Calculated properties

BN (F-43m) was studied in r²SCAN, where its boron–nitrogen distance for the 4 closest nitrogen neighbors equals 1.56 Å and its stretching force constant between boron and each of its 4 nearest nitrogen atoms equals 9.3 eV/Å².
Interstitial B in wurtzite GaN (P63mc) (charge +3) was studied in r²SCAN, where its boron–nitrogen distance for the 3 closest nitrogen neighbors equals 1.50 Å, its stretching force constant between boron and each of its 3 nearest nitrogen atoms equals 13.4 eV/Å², its boron–gallium distance for the 3 closest gallium neighbors equals 2.26 Å and its stretching force constant between boron and each of its 3 nearest gallium atoms equals 7.2 eV/Å².